Calculated properties

A Cl atom (bonded to Al of the surface) of reacted Cl2 (split into Cl (on O) and Cl (on Al)) on bare α-Al2O3(0001) (coverage 0.73 per nm²) was studied in r2SCAN+rVV10 (remark: other products may be lower), where its bond length Cl-Al (to the surface) equals 2.13 Å and its height above the adsorbate-free surface's top heavy atom equals 2.6 Å. Within r2SCAN+rVV10, a surface Cl atom (bonded to Al of the adsorbate; 2.5 Å above the adsorbate-free surface's top heavy atom) beside reacted AlMe2Cl (split into CH3AlCl2 (with Cl from the slab, with no bond to the surface) and CH3 (on Si)) on Si(100)-(2×1) with the dangling bond of every dimer atom saturated by one Cl (adsorption density 0.85 nm⁻²) (remark: other products may be lower) is found to have a bond length Cl-Al (to the adsorbate) of 2.10 Å. A Cl atom (bonded to Al, and to Rh of the surface) of intact adsorbed AlMeCl2 on clean Rh(111) (adsorption density 1.01 nm⁻²) was studied in r2SCAN+rVV10, where its bond length Cl-Al equals 2.24 Å, its bond length Cl-Rh (to the surface) equals 2.45 Å and its height above the adsorbate-free surface's top heavy atom equals 2.5 Å. Within r2SCAN+rVV10, a Cl atom (bonded to Al, and to Si of the surface) of intact adsorbed AlCl3 on pristine (010) facet of Pnma NiSi (smallest lattice constant b) (adsorption density 0.89 nm⁻²) (remark: the thin slab distorts; the surface is metastable, as it has a lower form) is found to have a bond length Cl-Al of 2.31 Å, a bond length Cl-Si (to the surface) of 2.29 Å and a height above the adsorbate-free surface's top heavy atom of 2.0 Å. Within r2SCAN+rVV10, a Cl atom (in AlCl2; bonded to Al) of reacted AlCl3 (split into AlCl2 (on Al and N) and Cl (on Al)) on AlN(10-10) (clean surface) (adsorption density 1.08 nm⁻²) (remark: other products may be lower) is found to have a bond length Cl-Al of 2.15 Å and a height above the adsorbate-free surface's top heavy atom of 2.4 Å. Within r2SCAN+rVV10, a Cl atom (bonded to Al of the surface; one of 4 alike) of intact adsorbed SnCl4 on NiAl(110) (clean surface) (adsorption density 1.08 nm⁻²) (remark: partly dissociated, with a bond stretched by over 18%; at best metastable, as a reacted form is lower) is found to have a bond length Cl-Al (to the surface) of 2.26 Å and a height above the adsorbate-free surface's top heavy atom of 2.4 Å.